Computed values

β-quartz-type beryllium fluoride, (10-11) facet, 10.0 Å film / PBE+D3(BJ) / E_vac − E_CBM 2.54 eV
Y2ScInN4 (R-3m), (11-20) surface, 5.0 Å film / PBEsol / E_vac − E_CBM 2.73 eV